First-principles data

monoclinic hafnium oxide (P21/c), O-site C complexed with Hf-site Nb by hybrid DFT (HSE06) => transition level (+4/+3) above E_v 2.18 eV, transition level (+4/+3) below E_c 3.51 eV, triple donor level (+3/+2) above E_v 2.55 eV, triple donor level (+3/+2) below E_c 3.14 eV, transition level (+2/-1) above E_v 2.66 eV, transition level (+2/-1) below E_c 3.03 eV
sulvanite-type Cu3VTe4 (P-43m), interstitial Te by r²SCAN+rVV10 with HSE06 band edges (remark: further charges may be stable) => no-phonon line energy for hole trapping by the defect in charge state -1 0.55 eV, d_FC (hole capture, initial charge state -1) 0.09 eV, average phonon energy ⟨ħω⟩ for hole trapping at a defect of charge -1 18 meV, lower bound to the Huang-Rhys S factor for hole capture at a centre in charge state -1 5.0, classical hole capture barrier from the configuration coordinate diagram (initial charge -1) 0.58 eV, free-to-bound emission peak (radiative hole capture, initial q = -1) 0.46 eV
Mn3CoAl4 (P4/mmm), (100) surface, terminated by Mn3Co over 4 Al by DFT (r2SCAN) => work function Φ 3.90 eV
Ba5B4O10F2 (C2/c), (001) surface, terminated by 2 O over B and O by DFT (r2SCAN) => specific surface energy 0.70 J/m²
MnNb3Se6 (P6322), (10-10) surface, terminated by MnNb2Se4 over MnNb2Se4 by DFT (r2SCAN) => work function Φ 5.01 eV
Sr2In2O5 (C2/m), Sr on the In site by r²SCAN with HSE06 band edges (remark: further charges may be stable) => ZPL energy for electron capture by the 0 charge state 1.74 eV, Franck–Condon shift for electron capture at charge 0 1.09 eV, mean energy of the phonons coupled to electron capture by a center of charge 0 50 meV, lower bound to the Huang-Rhys S factor for electron capture at a centre in charge state 0 21.9, classical electron capture barrier ΔE_b (initial charge 0) 0.10 eV, free-to-bound emission peak (radiative electron capture, initial q = 0) 0.65 eV
Hf3ZrO8 (I-42m), (001) surface, terminated by 2 O over 2 Hf and, on the other side, terminated by 2 O over HfZr by DFT (r2SCAN) => mean E_surf 1.45 J/m², offset of occupied surface levels above the VB edge 0.74 eV, empty surface state depth below E_C 0.26 eV, average isotropic surface stress (positive = tensile) 2.6 N/m
GdPd2Si (Pnma), (010) surface, terminated by Pd over GdSi by DFT (r2SCAN) => local magnetic moment of the topmost Gd atoms 7.07 μ_B
tetragonal BaNi2As2 (I4/mmm), (001) surface, terminated by half a layer of Ba over As by DFT (r2SCAN) => vertical relaxation of surface barium (negative towards the centre of the slab) -0.41 angstrom
C6H6N4O3Pb (P-1), N vacancy, 2i site at (0.32, 0.63, 0.91), in equilibrium with the host's decomposition products by r²SCAN+rVV10 with HSE06 band edges (remark: further charges may be stable; Its formation energy is below zero at every Fermi level, so either the crystal takes up this defect in bulk, or a competing phase that would limit it isn't listed) => formation energy with the Fermi level at midgap -1.34 eV
MnBO3 (C2/c), neutral O vacancy, at (0.15, 0.09, 0.27), Wyckoff 8f, μ_O at the O-rich limit by r²SCAN+U => ΔM_tot 2 μ_B
CuZn2AlS4 (I-42m), S-site F by hybrid DFT (HSE06) => transition level (+1/-1) above E_v 2.13 eV, transition level (+1/-1) below E_c 0.95 eV
zircon (ZrSiO4), Si-site P by DFT (r2SCAN) => transition level (+1/-1) above E_v 4.79 eV
VNiP (Pnma), dilute Si dopant by DFT (r2SCAN) (remark: it replaces P; with a chemical potential of -1.81 eV for the replaced atom) => solution enthalpy referenced to the pure solute element -1.24 eV
NdNi2Sn2 (P4/nmm), (101) surface, terminated by Nd over NiSn by DFT (r2SCAN) => vertical relaxation of surface neodymium (negative towards the centre of the slab) -0.37 angstrom
Y2(CN2)3 (C2/m), interstitial Y, in equilibrium with the phases into which the crystal would decompose by r²SCAN with HSE06 band edges (remark: further charges may be stable) => formation energy (charge +3, Fermi level at VBM) -1.61 eV, formation energy (charge +2, Fermi level at VBM) 0.06 eV, formation energy (charge +1, Fermi level at VBM) 2.88 eV
2H-molybdenum disulfide, S-site Sb, at the chemical potential limit most favorable to the defect by r²SCAN+rVV10 with HSE06 band edges => formation energy (charge 0, Fermi level at VBM) 1.31 eV, formation energy (charge -1, Fermi level at VBM) 1.40 eV
Al2O3, Cl migration by the vacancy mechanism, corundum, on O's site, paired with a vacancy of O, charge +3 by RPA+ on HSE06's orbitals (remark: this method missed its lab check) => barrier to long-range migration in 3D 2.29 eV
GeTa2O6 (Cc), interstitial H, at the chemical potential limit most favorable to the defect by r²SCAN with HSE06 band edges => formation energy (charge +1, Fermi level at VBM) -0.59 eV, formation energy (charge -1, Fermi level at VBM) 4.59 eV
Rb2ZnH4 (Pnma) by r²SCAN with HSE06 band edges => p-type doping limit above the VBM 2.93 eV, n-type pinning energy below the conduction band minimum 0.56 eV
SmCrS3 (Pnma), (001) surface, terminated by S over Sm by DFT (r2SCAN) (remark: 4f levels left out) => scalar surface stress ½ Tr f (positive if tensile) 0.3 N/m
MnFeO(BO3) (Pnma), (010) surface, terminated by MnFeO(BO3) over MnFeO(BO3), from the bulk band edges by hybrid DFT (HSE06) => valence band maximum below the vacuum level 4.91 eV
Sc3AsS2 (P-3m1) by DFT (r2SCAN) => formation enthalpy -1.95 eV/atom
In2F3 (C2/m), (20-1) surface, ending in F over In by DFT (r2SCAN) => scalar surface stress ½ Tr f (positive if tensile) -0.4 N/m
CaZrTeO6 (P-31c), (10-12) surface, terminated by O over O, O and O, from the bulk band edges by DFT (r2SCAN) => E_vac − E_CBM 3.84 eV
Rb2S5 (P212121), (011) surface, ending in Rb (out of Rb2S2) over half a plane of S, RbS2 (out of Rb2S2) and S, from the bulk band edges by r²SCAN+rVV10 => valence band maximum below the vacuum level 3.65 eV
Mg2(SeO3)F2 (Pnma), interstitial H by DD-RSH-CAM => donor level (+1/0) above E_v 4.54 eV, donor level (+1/0) below E_c 4.59 eV, acceptor level (0/-1) above E_v 5.35 eV, acceptor level (0/-1) below E_c 3.78 eV
kesterite-type CZTS, Sn-site vanadium by DD-RSH-CAM => acceptor level (0/-1) below E_c 1.36 eV
NdRh3Si2 (Imma), (110) surface, ending in Rh over Nd by DFT (r2SCAN) => work function Φ 3.34 eV
Sn3Te2Se (P-3m1), (10-12) surface, ending in Sn3Te2Se over Sn3Te2Se by r²SCAN+rVV10 => vertical relaxation of surface tin (negative towards the centre of the slab) -0.13 angstrom, vertical relaxation of surface tellurium (negative towards the centre of the slab) -0.01 angstrom, vertical relaxation of surface selenium (negative towards the centre of the slab) -0.17 angstrom
C10H8O6Zn (C2/c), (010) surface, ending in 2 H over 2 O, from the bulk band edges by r²SCAN+rVV10 => valence band maximum below the vacuum level 5.97 eV
SrPdGe2Si (I4mm), (101) surface, ending in half a plane of Sr over Ge and Si by DFT (r2SCAN) => work function Φ 2.79 eV